crystal; symmetry; system; method; remark; result
chalcopyrite MgSiAs2; I-42d; -; HSE06 with spin–orbit coupling; -; undoped conductivity over relaxation time (900 K) 6.6e-05 ×10¹⁸ per Ω m s
Ba1 In2 P2; No. 11; p-type transport; r²SCAN with spin–orbit coupling; The undoped crystal's own electrons and holes change the coefficient by 10 μV/K or more up to 10¹⁹ per cm³ at 900 K, and the second set's often at heavier doping and lower temperature too. Those values hang on the gap, and on giving electrons and holes the same relaxation time. r2SCAN usually makes a gap too narrow. HSE06 gives these bands a gap of 0.96 eV; "Seebeck coefficient at 300 K (doping 1e+18 per cm³) 474 μV/K; Seebeck coefficient at 300 K (doping 1e+19 per cm³) 279 μV/K; Seebeck coefficient at 300 K (doping 1e+20 per cm³) 113 μV/K; Seebeck coefficient at 300 K (doping 1e+21 per cm³) 24 μV/K"
Ga1 In1 S1 Se3 Zn1; No. 1; p-type transport; r²SCAN with spin–orbit coupling; -; "Seebeck coefficient at 300 K (doping 1e+18 per cm³) 501 μV/K; Seebeck coefficient at 300 K (doping 1e+19 per cm³) 313 μV/K; Seebeck coefficient at 300 K (doping 1e+20 per cm³) 171 μV/K; Seebeck coefficient at 300 K (doping 1e+21 per cm³) 69 μV/K"
O11 Sn4 Sr4; No. 1; -; DFT (r2SCAN); signs depend on the cell's orientation; "piezoelectric stress coefficient (e21) 1.73 C/m²; piezoelectric stress coefficient (e22) 0.75 C/m²; piezoelectric stress coefficient (e23) 1.01 C/m²; piezoelectric stress coefficient (e24) 0.14 C/m²; piezoelectric stress coefficient (e25) -0.33 C/m²; piezoelectric stress coefficient (e26) -0.98 C/m²"
Ca1 Ge2 O7 V1; No. 5; -; r²SCAN+U and HSE06; signs depend on the cell's orientation; "piezoelectric strain coefficient (d34) -34.1 pC/N; piezoelectric strain coefficient (d36) 16.0 pC/N"
Mo2CoB2; Immm; -; DFT (r2SCAN); -; "mean phonon frequency (Mo) 218 cm-1; mean phonon frequency (Co) 246 cm-1; mean phonon frequency (B) 548 cm-1"
Ge2 Na2 S6 Zn1; No. 9; -; DFT (r2SCAN); signs depend on the cell's orientation; "piezoelectric stress coefficient (e31) -0.06 C/m²; piezoelectric stress coefficient (e32) -0.18 C/m²; piezoelectric stress coefficient (e33) -0.06 C/m²; piezoelectric stress coefficient (e35) 0.30 C/m²"
Br2 Sr1; No. 62; -; r²SCAN+rVV10; -; nearest neighbours (Sr–Br) 3.06 Å